Formula & System & Method & Remark & Result \\
\hline
a-SiO$_2$ (4.1 OH/nm²) & reaction [C2H3O2]* + TiCl4 → Cl* + [C2H3O2]TiCl3 at a full inhibitor layer of acetic acid (bound by AcOH + OH* → C2H3O2* + H2O; 3.4 per nm²), less one molecule per cell,, 1.45 nm² cell & rev-vdW-DF2//r2SCAN+rVV10 & not checked against measurements; an unconfirmed saddle; one patch of a glass that a learned potential made; the slab has a lower form & transition-state energy (relative to the separated reactants) 0.72 eV; activation barrier (from the adsorbed state) 1.39 eV \\
bare Ru(0001) & reaction [C5H14NSi]* + Ru(acac)2(CO)2 → acac* + [C5H14NSi]Ru(acac)(CO)2* (Ru(acac)2(CO)2 = bis(acetylacetonato)dicarbonylruthenium) at a full inhibitor layer of (dimethylamino)trimethylsilane (bound by SiMe3(NMe2) → SiC5H14N* + ½ H2; 1.9 per nm²), 1.57 nm² cell & optB88-vdW//r2SCAN+rVV10 & not checked against measurements; from a constrained structure, not a true saddle & transition-state energy (relative to the separated reactants) 3.19 eV; activation barrier (from the adsorbed state) 4.26 eV \\
β-Si$_3$N$_4$(0001) with mixed OH/NH termination (6.0 and 6.0 groups per nm², respectively) & reaction O-[C4H12NSi]* + Hf(NMe2)4 → O-Hf(NMe2)3* + [C4H12NSi]NMe2 (Hf(NMe2)4 = tetrakis(dimethylamido)hafnium) at a full inhibitor layer of bis(dimethylamino)dimethylsilane (bound by SiMe2(NMe2)2 + H* → SiC4H12N* + C2H7N; 2.0 per nm²), less one molecule per cell,, 1.50 nm² cell & rev-vdW-DF2//r2SCAN+rVV10 & not checked against measurements; a structure isn't fully relaxed; from a constrained structure, not a true saddle; the slab has a lower form; the true top may be higher & transition-state energy (relative to the separated reactants) 0.87 eV; activation barrier (from the adsorbed state) 1.89 eV \\
a-HfO$_2$ (6.7 OH/nm²) & reaction O-H* + Hf(NMe2)4 → O-Hf(NMe2)3* + HNMe2 (Hf(NMe2)4 = tetrakis(dimethylamido)hafnium) at a full inhibitor layer of hexanethiol (bound by HexSH + OH* → C6H13S* + H2O; 4.2 per nm²), less one molecule per cell,, 1.19 nm² cell & rev-vdW-DF2//r2SCAN+rVV10 & not checked against measurements; an unconfirmed saddle; one patch of a glass that a learned potential made & transition-state energy (relative to the separated reactants) 0.63 eV; activation barrier (from the adsorbed state) 1.33 eV; shift of the transition-state energy by the inhibitor (inhibited less uninhibited surface, each at its best site) 2.30 eV \\
a-Al$_2$O$_3$ (7.2 OH/nm²) & reaction O-H* + MoF6 → O-MoF5* + HF at a full inhibitor layer of ethanol (bound by EtOH + OH* → C2H5O* + H2O; 5.4 per nm²), 1.11 nm² cell & rev-vdW-DF2//r2SCAN+rVV10 & not checked against measurements; from a constrained structure, not a true saddle; one patch of a glass that a learned potential made; the slab has a lower form & transition-state energy (relative to the separated reactants) 0.26 eV; activation barrier (from the adsorbed state) 0.58 eV; shift of the transition-state energy by the inhibitor (inhibited less uninhibited surface, each at its best site) 1.10 eV \\
bare W(110) & reaction MoCl5 → MoCl5* (between the inhibitors) at a full inhibitor layer of butylamine (bound by BuNH2 → C4H10N* + ½ H2; 6.1 per nm²), less one molecule per cell,, 1.48 nm² cell & optB88-vdW//r2SCAN+rVV10 & not checked against measurements; the top may be a constrained point on the way into the layer & transition-state energy (relative to the separated reactants) -0.90 eV \\
organosilica glass (SiCOH) with Si:CH3 = 3:2 (model composition Si$_{27}$C$_{18}$O$_{45}$H$_{54}$) & reaction Si-O + NH3 → Si-NH2 + H-O of one molecule with one Si-O bond, at one 1.61 Å bond picked as typical, with the attacked Si bonded to 4 O, and the leaving O to 2 Si at an angle of 139° to the bond & r2SCAN on r2SCAN+rVV10 geometries & barely checked against measurements; the glass is a bond-switching model; probably about 0.2 eV too low, to judge by coupled cluster on molecules & transition-state energy (relative to the free gas and the empty glass) 1.92 eV; activation barrier (from the molecule's lowest state beside the bond) 1.92 eV \\
clean TiN (100) facet & reaction Mo(NtBu)2(NMe2)2 → Mo(NtBu)2(NMe2)* + NMe2* (Mo(NtBu)2(NMe2)2 = bis(tert-butylimido)bis(dimethylamido)molybdenum) at a full inhibitor layer of trimethoxy(propyl)silane (bound by Si(nPr)(OMe)3 → SiC5H13O2* + CH3O*; 1.7 per nm²), less one molecule per cell,, 1.78 nm² cell & optB88-vdW//r2SCAN+rVV10 & not checked against measurements; from a constrained structure, not a true saddle & transition-state energy (relative to the separated reactants) 0.59 eV; activation barrier (from the adsorbed state) 1.50 eV; shift of the transition-state energy by the inhibitor (inhibited less uninhibited surface, each at its best site) 3.21 eV \\